First-principles data

| compound | system | functional | remark | potential energy relative to the slab at rest and the projectile at infinity [eV] |
|---|---|---|---|---|
| Si-CH3-capped amorphous SiO2 with 4.1 groups per nm² | one impact of a neutral 25 eV Kr atom, incident along the normal, on a line that passes 0.98 Å from H 1.2 Å above the top and 1.54 Å from H 1.4 Å above the top, slab at 0 K, at the moment of the greatest force on the projectile | r2SCAN+rVV10 on r2SCAN geometries | not checked against measurements; one trajectory, not a mean; a learned potential made the glass | 6.42 |
| fluorinated (-111) facet of m-HfO2 carrying 18.3 F per nm² | one impact of a neutral 25 eV Kr atom, normal incidence aimed 1.14 Å from F and 1.30 Å from Hf, these being 1.0 Å above and 0.5 Å below the top respectively, slab at 0 K, at F_max on the projectile | r²SCAN | not checked against measurements; one trajectory, not a mean | 11.84 |
| rearranged form of bare β-Si3N4(0001) | one impact of a neutral 25 eV N atom, incident along the normal, aimed at a point 0.1 Å from the highest Si atom, on a line that passes 0.10 Å from Si 0.6 Å below the top and 1.66 Å from N at the top, slab at 0 K, at the moment of the greatest force on the projectile | PBEsol on r2SCAN geometries | not checked against measurements; one trajectory, not a mean | 16.43 |
| bare W(110) surface | one impact of a neutral 25 eV Ne atom, 0° off normal, aimed 0.1 Å from the uppermost W, initial line of flight 0.10 Å from top W and 1.48 Å from W at depth 2.1 Å, T_sub = 0 K, at the time step with the largest force on the projectile | PBEsol on r2SCAN geometries | not checked against measurements; one trajectory, not a mean | 22.15 |
| pristine amorphous InGaZnO4 surface | one impact of a neutral 5 eV Cl atom, along the surface normal, aiming point 0.1 Å from the uppermost In atom, trajectory missing O at the top by 1.69 Å and In 1.2 Å below the top by 0.10 Å, 0 K slab, at the instant of maximum force on the projectile | PBEsol on r2SCAN geometries | not checked against measurements; one trajectory, not a mean; a learned potential made the glass | 2.90 |
| bare Si(100) p(2x2) slab with tilted dimers | one impact of a neutral 50 eV Kr atom, 0° off normal, aimed 0.1 Å from the uppermost Si, initial line of flight 0.10 Å from top Si and 1.82 Å from Si at depth 1.4 Å, T_sub = 0 K, at the time step with the largest force on the projectile | RPBE on r2SCAN geometries | not checked against measurements; one trajectory, not a mean | 12.52 |
| bare Si0.5Ge0.5(100), with buckled dimers (p(2×2)) | one impact of a neutral 35 eV Ar atom, incident along the normal, on a line that passes 0.80 Å from Ge at the top and 1.81 Å from Ge 1.5 Å below the top, slab at 0 K, at the moment of the greatest force on the projectile | RPBE on r2SCAN geometries | not checked against measurements; one trajectory, not a mean | 16.05 |
| bare Mo(110) surface | one impact of a neutral 50 eV Ar atom, incident angle 75° (0° = normal), undeflected path 1.79 Å from one Mo and 1.24 Å from a second, both in the topmost layer, sample at 0 K, frame with the highest force on the projectile | RPBE on r2SCAN geometries | not checked against measurements; one trajectory, not a mean | 3.47 |